Relaxed structures from a DFT study of the ligand transfer F* + SiHCl(CH3)2 → Cl* + SiHF(CH3)2, which hands Cl to the added Zr atom (originally bonded to 6 F) on β-ZrF4(100) with one added ZrF4 unit

They can include metastable forms and reference structures, such as a clean host or a free molecule. Learned potentials proposed many of the starting structures, and made any amorphous part.

A slab (C2ClF132H7SiZr33), relaxed in r2SCAN+rVV10 with the first 54 atoms held:
176
Lattice="12.5928 0 0 3.1541 12.1914 0 0 0 32.5" pbc="T T F"
F 8.293 0.229 6.013
F 3.203 1.425 6
F 3.574 6.325 6.014
F 11.076 7.521 6
F 10.513 4.226 6.604
F 6.764 6.041 6.618
F 5.794 10.322 6.604
F 14.638 12.137 6.617
F 1.495 4.386 6.896
F 9.369 10.482 6.896
F 5.878 0.895 7.079
F 13.751 6.991 7.079
F 4.005 3.724 7.285
F 11.879 9.819 7.285
Zr 4.113 1.719 7.613
Zr 2.83 5.574 7.57
Zr 11.987 7.815 7.613
Zr 10.704 11.67 7.57
F 10.845 2.102 8.087
F 6.126 8.197 8.088
F 8.74 5.354 8.188
F 4.021 11.45 8.188
F 11.486 5.972 8.32
F 6.767 12.068 8.32
F 4.787 5.819 8.4
F 12.66 11.915 8.4
Zr 11.532 0.152 8.48
Zr 10.416 4.125 8.471
Zr 6.812 6.248 8.48
Zr 5.697 10.221 8.471
F 7.436 0.999 9.049
F 2.662 2.151 9
F 2.717 7.094 9.049
F 10.536 8.247 9.001
F 0.376 1.393 9.327
F 5.309 2.244 9.284
F 8.855 3.015 9.265
F 12.305 3.808 9.312
F 6.688 4.335 9.289
F 8.249 7.488 9.327
F 13.182 8.34 9.285
F 4.135 9.111 9.265
F 7.586 9.904 9.312
F 14.561 10.431 9.289
F 2.225 4.56 9.396
F 10.1 10.656 9.396
F 10.72 0.757 10.428
Zr 7.088 2.545 10.386
Zr 1.327 2.974 10.4
F 10.132 5.055 10.414
F 6.001 6.853 10.428
Zr 2.369 8.641 10.386
Zr 9.201 9.069 10.4
F 5.413 11.15 10.414
F 14.066 7.052 11.43
F 9.706 7.296 11.448
F 11.014 9.421 11.419
F 6.191 0.982 11.457
F 1.843 1.196 11.456
F 8.639 1.626 11.485
F 3.098 3.367 11.494
F 5.615 3.5 11.547
F 8.035 4.03 11.467
F 3.926 7.74 11.51
F 3.322 10.141 11.474
F 8.662 10.735 11.535
F 12.288 2.457 11.563
F 13.414 4.635 11.565
F 7.55 8.554 11.554
F 13.519 9.579 11.573
Zr 9.381 5.384 12.332
F 7.486 6.17 12.316
F 12.231 0.101 12.35
Zr 10.609 1.468 12.362
F 10.299 3.483 12.364
Zr 5.892 7.559 12.37
F 5.584 9.597 12.417
Zr 4.672 11.487 12.35
F 5.085 5.702 12.818
F 11.39 5.679 12.775
F 6.677 11.811 12.771
F 13.009 11.782 12.766
F 10.593 11.335 12.944
Zr 12.151 9.931 13.122
F 4.632 1.794 13.196
Zr 4.304 3.807 13.175
F 2.683 5.183 13.23
Zr 13.391 5.998 13.181
F 12.444 7.892 13.17
Zr 8.696 12.088 13.17
F 2.216 7.457 13.834
F 9.364 6.74 13.93
F 10.458 9.034 13.893
F 1.495 0.61 13.993
F 9.29 1.795 13.969
F 2.612 2.797 13.969
F 6.278 3.618 14.03
F 8.667 4.334 14.019
F 4.64 7.949 14.045
F 7.135 7.907 14.037
F 8.363 10.199 14.032
F 6.916 1.195 14.08
F 11.8 1.853 14.081
F 13.051 4.04 14.051
F 3.87 10.403 14.066
F 13.968 9.758 14.168
F 11.853 10.912 15.038
F 4.873 0.218 15.148
Zr 0.974 2.313 15.128
Zr 7.855 2.749 15.149
F 4.194 4.421 15.135
F 12.848 6.289 15.12
Zr 8.89 8.395 15.098
Zr 3.055 8.793 15.113
F 10.688 7.609 15.884
F 9.634 3.15 16.131
F 3.537 6.898 16.057
F 0.196 0.694 16.231
F 2.65 1.426 16.223
F 1.926 3.813 16.23
F 7.306 9.169 16.211
F 8.277 0.965 16.277
F 6.095 2.298 16.283
F 14.072 8.185 16.253
F 9.706 9.966 16.254
F 7.473 4.347 16.431
F 8.289 6.887 16.389
F 15.062 10.42 16.417
F 12.174 3.094 16.495
F 4.64 9.153 16.483
Zr 3.352 5.109 17.049
F 12.17 9.408 16.978
Zr 11.187 11.193 16.988
Zr 4.537 1.187 17.052
F 5.423 5.5 17.134
Zr 12.379 7.263 17.162
F 6.853 11.465 17.22
F 6.282 0.013 17.444
F 11.462 5.447 17.362
F 14.071 5.919 17.368
F 4.056 3.173 17.481
F 13.097 11.762 17.635
Zr 6.098 9.697 17.884
Zr 15.167 11.816 17.888
Zr 10.723 3.486 17.99
Zr 7.318 5.803 17.953
F 6.223 7.629 18.046
F 4.514 11.223 17.999
F 9.16 4.862 18.238
F 10.636 7.86 18.334
F 11.783 1.522 18.459
F 9.354 2.305 18.627
F 8.013 9.609 18.693
F 13.115 7.738 18.836
F 10.717 10.389 18.783
F 4.373 1.069 18.926
F 3.515 5.383 18.907
F 8.372 7.062 19.206
F 6.67 4.856 19.453
F 11.616 3.949 19.587
F 14.954 10.969 19.552
F 5.543 9.598 19.687
Zr 9.575 8.75 19.885
H 5.246 6.65 20.729
F 9.573 10.256 21.024
F 7.791 8.389 21.236
Cl 10.831 7.408 21.351
H 4.71 8.171 21.468
H 7.968 5.366 21.681
C 5.229 7.232 21.652
Si 6.916 7.484 22.344
H 4.646 6.657 22.377
C 7.844 5.918 22.615
H 8.827 6.087 23.053
H 7.269 5.283 23.295
H 6.919 8.368 23.529

A slab (C2ClF132H7SiZr33), relaxed in r2SCAN+rVV10 with the first 54 atoms held:
176
Lattice="12.5928 0 0 3.1541 12.1914 0 0 0 32.5" pbc="T T F"
F 8.293 0.229 6.013
F 3.203 1.425 6
F 3.574 6.325 6.014
F 11.076 7.521 6
F 10.513 4.226 6.604
F 6.764 6.041 6.618
F 5.794 10.322 6.604
F 14.638 12.137 6.617
F 1.495 4.386 6.896
F 9.369 10.482 6.896
F 5.878 0.895 7.079
F 13.751 6.991 7.079
F 4.005 3.724 7.285
F 11.879 9.819 7.285
Zr 4.113 1.719 7.613
Zr 2.83 5.574 7.57
Zr 11.987 7.815 7.613
Zr 10.704 11.67 7.57
F 10.845 2.102 8.087
F 6.126 8.197 8.088
F 8.74 5.354 8.188
F 4.021 11.45 8.188
F 11.486 5.972 8.32
F 6.767 12.068 8.32
F 4.787 5.819 8.4
F 12.66 11.915 8.4
Zr 11.532 0.152 8.48
Zr 10.416 4.125 8.471
Zr 6.812 6.248 8.48
Zr 5.697 10.221 8.471
F 7.436 0.999 9.049
F 2.662 2.151 9
F 2.717 7.094 9.049
F 10.536 8.247 9.001
F 0.376 1.393 9.327
F 5.309 2.244 9.284
F 8.855 3.015 9.265
F 12.305 3.808 9.312
F 6.688 4.335 9.289
F 8.249 7.488 9.327
F 13.182 8.34 9.285
F 4.135 9.111 9.265
F 7.586 9.904 9.312
F 14.561 10.431 9.289
F 2.225 4.56 9.396
F 10.1 10.656 9.396
F 10.72 0.757 10.428
Zr 7.088 2.545 10.386
Zr 1.327 2.974 10.4
F 10.132 5.055 10.414
F 6.001 6.853 10.428
Zr 2.369 8.641 10.386
Zr 9.201 9.069 10.4
F 5.413 11.15 10.414
F 14.067 7.051 11.43
F 9.706 7.295 11.445
F 11.012 9.419 11.422
F 6.19 0.983 11.458
F 1.844 1.197 11.457
F 8.639 1.626 11.485
F 3.099 3.367 11.492
F 5.616 3.499 11.547
F 8.035 4.03 11.467
F 3.926 7.741 11.51
F 3.321 10.141 11.474
F 8.661 10.735 11.534
F 12.288 2.458 11.563
F 13.416 4.633 11.567
F 7.551 8.554 11.554
F 13.519 9.579 11.572
Zr 9.382 5.385 12.332
F 7.486 6.17 12.318
F 12.231 0.101 12.351
Zr 10.609 1.468 12.362
F 10.299 3.483 12.365
Zr 5.892 7.559 12.371
F 5.584 9.597 12.417
Zr 4.672 11.487 12.351
F 5.085 5.702 12.819
F 11.39 5.679 12.774
F 6.677 11.81 12.772
F 13.01 11.782 12.765
F 10.593 11.332 12.945
Zr 12.152 9.931 13.122
F 4.632 1.794 13.201
Zr 4.303 3.806 13.173
F 2.684 5.184 13.229
Zr 13.391 5.999 13.182
F 12.445 7.892 13.166
Zr 8.697 12.087 13.171
F 2.216 7.457 13.836
F 9.368 6.745 13.925
F 10.469 9.034 13.908
F 1.494 0.61 13.994
F 9.291 1.795 13.968
F 2.608 2.798 13.964
F 6.28 3.619 14.028
F 8.668 4.337 14.02
F 4.639 7.95 14.044
F 7.132 7.909 14.038
F 8.366 10.194 14.029
F 6.917 1.194 14.079
F 11.8 1.854 14.082
F 13.049 4.044 14.056
F 3.869 10.404 14.065
F 13.967 9.758 14.17
F 11.857 10.921 15.037
F 4.875 0.21 15.149
Zr 0.974 2.313 15.129
Zr 7.854 2.749 15.148
F 4.193 4.417 15.133
F 12.844 6.296 15.121
Zr 8.889 8.393 15.101
Zr 3.058 8.794 15.114
F 10.676 7.603 15.903
F 9.636 3.152 16.127
F 3.538 6.899 16.057
F 0.201 0.695 16.235
F 2.653 1.427 16.217
F 1.928 3.812 16.231
F 7.314 9.167 16.225
F 8.276 0.969 16.278
F 6.089 2.293 16.277
F 14.075 8.186 16.255
F 9.707 9.969 16.254
F 7.471 4.334 16.439
F 8.275 6.874 16.369
F 15.065 10.421 16.419
F 12.175 3.094 16.498
F 4.643 9.159 16.48
Zr 3.357 5.107 17.048
F 12.168 9.408 16.972
Zr 11.188 11.197 16.982
Zr 4.536 1.183 17.052
F 5.425 5.497 17.121
Zr 12.386 7.263 17.164
F 6.844 11.464 17.219
F 6.283 0.012 17.445
F 11.467 5.447 17.37
F 14.074 5.917 17.366
F 4.056 3.171 17.485
F 13.097 11.761 17.634
Zr 6.094 9.694 17.893
Zr 15.166 11.817 17.891
Zr 10.72 3.487 17.991
Zr 7.316 5.803 17.952
F 6.217 7.628 18.039
F 4.512 11.221 18.014
F 9.157 4.862 18.237
F 10.663 7.858 18.356
F 11.783 1.523 18.462
F 9.351 2.3 18.618
F 8.007 9.635 18.712
F 13.134 7.744 18.832
F 10.719 10.391 18.78
F 4.37 1.064 18.926
F 3.525 5.393 18.904
F 8.377 7.086 19.171
F 6.652 4.887 19.459
F 11.598 3.948 19.596
F 14.945 10.976 19.557
F 5.515 9.561 19.686
Zr 9.582 8.763 19.877
H 5.175 6.834 20.754
F 9.625 10.249 21.045
F 7.777 8.437 21.186
Cl 10.72 7.354 21.384
C 5.313 7.206 21.77
H 7.834 6.073 21.948
H 4.813 8.172 21.855
Si 7.091 7.316 22.229
H 4.813 6.501 22.44
C 7.437 8 23.905
H 6.961 8.974 24.036
H 8.511 8.116 24.059
H 7.054 7.33 24.679
